DFT results

Q: What does r2SCAN meta-GGA give for Zr3In in #221?
A: The theoretical energy band gap is 0.00 eV.

Task: estimate the r2SCAN+rVV10 result for CsNaThCl6 in #163.
Answer: theoretical energy band gap 5.39 eV